Formula, Space group, System, Method, Remark, Result
KCd2InSe4, I-42m, (001)-plane biaxial strain: +2%, DFT (r2SCAN), -, ε⊥ (normal to the (001) plane) -5.683 %
Ba2Cu3S5, Cmmm, (001)-plane biaxial strain: +2%, DFT (r2SCAN), -, density of states within about 0.2 eV of the Fermi energy 0.342 states/eV per atom; strain energy per atom 9.293 meV atom⁻¹; half-trace of the in-plane stress tensor (compression negative) 2.978 GPa
KGeO6I, P312, -, MACE-MPA-0 (machine-learned potential), -, lowest zone-center optical phonon frequency (negative if imaginary) 95.73 cm-1
MnSiO3, R-3, +1.6% biaxial strain in the (0001) plane, hybrid DFT (HSE06), -, calculated band-gap energy 5.11 eV
Ga3BN3As, P3m1, -, DFT (PBEsol), -, volume 12.6 Å3/atom
Bi2CrAlO6, R3, on the lattice of Bi2CrGaO6, DFT (PBEsol), without LO-TO splitting, ω_max(Γ) 657 cm-1
Rb2TeS2, Cmc2_1, -, DFT (r2SCAN), -, formation energy from the elements -1.00 eV per atom
Zr3VCN, Imm2, on the lattice of Ti3VCN, MACE-MPA-0 (machine-learned potential), without LO-TO splitting, ω_max(Γ) 814 cm-1
MgScRh4, F-43m, -, DFT (PBEsol), -, density of states within about 0.2 eV of the Fermi energy 0.771 states/eV per atom; arithmetic mean of the Voigt and Reuss shear moduli 82.07 GPa; Hill-averaged Young's modulus 214.2 GPa; elastic modulus C11 260.3 GPa; elastic modulus C12 144.3 GPa; elastic modulus C44 103.6 GPa
MgSc2Se, R-3m, -, MACE-MPA-0 (machine-learned potential), without LO-TO splitting, ω_max(Γ) 251 cm-1
Ir3Co, Pm-3m, -, DFT (PBEsol), -, volume 13.1 Å3/atom
Rb2YScS4, P2/m, -, DFT (PBEsol), -, lowest zone-center optical phonon frequency (negative if imaginary) 65.48 cm-1; average ε∞ 5.428; orientationally averaged refractive index in the long-wavelength limit 2.330